Calculated properties

## Mg1 O6 Si1 Y2 (P21/c)
r²SCAN results
energy of formation: -3.46 eV per atom

## O14 Os3 Sn4 (Pnnm)
r²SCAN results
energy of formation: -1.49 eV per atom

## Mn3Sc2O6 (C2/m)
HSE results
energy of formation: -2.66 eV per atom

## B8 Bi1 Pb1 Zr5 (P3m1)
r2SCAN+rVV10 results
energy of formation: -0.88 eV per atom

## Ba3 Mg1 O9 Ti1 W1 (P63mc)
r²SCAN results
energy of formation: -3.13 eV per atom

## Ge1 W2 (P4/nmm)
r²SCAN results
energy of formation: 0.07 eV per atom

## Fe14 Ge1 Mn1 (Cmmm)
r²SCAN results
energy of formation: 0.00 eV per atom

## Ag2 Li3 Mg3 Na4 Te8 (P3m1)
r²SCAN results
energy of formation: -0.94 eV per atom

## P1 Sb1 Ta4 W18 (P4mm)
r²SCAN results
energy of formation: -0.05 eV per atom

## Ga1 In1 P2 (I-42d)
r²SCAN results
energy of formation: -0.42 eV per atom

## Al4 Ra1 Rh1 (Pmma)
r²SCAN results
energy of formation: -0.52 eV per atom

## Cd1 I2 Se3 (P-1)
r2SCANh results
energy of formation: -0.33 eV per atom

## Cu2ZnSiTe4 (Pc)
r²SCAN results
energy of formation: -0.23 eV per atom

## In4 Pd25 V3 (Fm-3m)
r²SCAN results
energy of formation: -0.32 eV per atom

## CsTi4Ru10Al4As2 (I4/mmm)
r²SCAN results
energy of formation: -0.71 eV per atom

## Al1 La1 Pt1 (Pnma)
r²SCAN results
energy of formation: -1.13 eV per atom

## Ca2 Co1 N3 Na1 (Cmcm)
r²SCAN results
energy of formation: -0.60 eV per atom

## Li3La8CuNb4O24 (P-1)
r²SCAN results
energy of formation: -3.23 eV per atom

## Ga4Cr5Se12 (P2/m)
r2SCAN+rVV10 results
energy of formation: -0.73 eV per atom

## Os2 Ta1 Zr1 (Fm-3m)
r2SCAN+rVV10 results
energy of formation: -0.42 eV per atom

## B1 H1 La1 Ni1 (P4/nmm)
r²SCAN results
energy of formation: -0.51 eV per atom

## LiScTi2N4 (Ccc2)
HSE results
energy of formation: -1.59 eV per atom

## Cs2Pd9Pt4Rh2Te30 (P-31m)
r²SCAN results
energy of formation: -0.43 eV per atom

## Bi1 F3 In2 O3 (P21/c)
r2SCAN+rVV10 results
energy of formation: -2.22 eV per atom

## Be3 Ga2 O18 Si6 (P6/mcc)
GGA-PBEsol results
energy of formation: -2.69 eV per atom

## Te4 V5 (C2/m)
r2SCAN+rVV10 results
energy of formation: -0.55 eV per atom

## Ga4 Ge2 K1 Ni1 (P4/mmm)
r²SCAN results
energy of formation: -0.17 eV per atom

## Al1 Fe2 Mn1 (I4/mmm)
r²SCAN results
energy of formation: -0.10 eV per atom

## Cs3 Nb1 Te4 (Pnma)
HSE results
energy of formation: -1.00 eV per atom

## InGa3Te4 (P3m1)
r2SCAN+rVV10 results
energy of formation: -0.41 eV per atom

## In2 Mo3 S3 Se3 W3 (P-6), no spin
r2SCAN+rVV10 results
energy of formation: -0.44 eV per atom

## Ga1 La3 Mg3 Ni2 (P-62m)
GGA-PBEsol results
energy of formation: -0.29 eV per atom